{"compound": "Mg₂SeS", "space_group": "P4/mmm, #123", "method": "r²SCAN+rVV10", "ΔE_f [eV per atom]": -1.56}
{"compound": "LiY₄AlSi₂", "space_group": "Pmm2, #25", "method": "DFT-r2SCAN", "ΔE_f [eV per atom]": -0.48}
{"compound": "TlPaO₃", "space_group": "Fd3̄m, #227", "method": "DFT-r2SCAN", "ΔE_f [eV per atom]": -2.92}
{"compound": "CaCuAl", "space_group": "Pbcm", "method": "DFT-r2SCAN", "ΔE_f [eV per atom]": -0.27}